Computed values

Formula & System & Method & Remark & Gibbs energy of activation at 80 °C taken as the largest increase from the reactants or any preceding minimum [kJ mol⁻¹] & log10 of the pseudo-first-order Eyring rate constant per bond in s⁻¹ at 80 °C and 1 mol/L etchant \\
\hline
aqueous-phase oxidation of SiH3-GeH3 (a cluster representing SiGe) at the Si-Ge bond by the HO2⁻ ion & reactants plus 3 explicit H2O, etchant conc. 1 M, multistep oxidative route & ωB97M-V/SMD//B3LYP-D4 & this method missed its lab check; the change with temperature is unreliable; ωB97M-V's barriers for Ge and SiGe are far above those from measured etch rates & 57.2 & 4.4 \\
aqueous-phase oxidation of GeH2(SiH3)-SiH3 (a cluster representing SiGe) at the Ge-Si bond by the HO2⁻ ion & reactants plus 2 explicit H2O, etchant conc. 1 M, multistep oxidative route & ωB97M-V/SMD//B3LYP-D4 & this method missed its lab check; the change with temperature is unreliable; ωB97M-V's barriers for Ge and SiGe are far above those from measured etch rates & 58.5 & 4.2 \\
Si–Ge bond-breaking step for Si(OSiH3)(GeH3)2-GeH3 + HF2⁻ in aqueous solution (cluster model of the SiGe underlying the native oxide) & explicit solvation by 3 further H2O, 1 mol dm⁻³ etchant, by an associative mechanism & ωB97M-V/SMD//B3LYP-D4 & this method missed its lab check; the change with temperature is unreliable; rough, as its top isn't a saddle; ωB97M-V's barriers for Ge and SiGe are far above those from measured etch rates & 66.1 & 3.1 \\
H2F3⁻-mediated Si–O bond scission in the SiO2 model cluster SiF3-OSiH3 in water & explicit solvation by 3 further H2O, 1 mol dm⁻³ etchant, by an associative mechanism & ωB97M-V/SMD//B3LYP-D4 & this method missed its lab check; the change with temperature is unreliable & 31.6 & 8.2 \\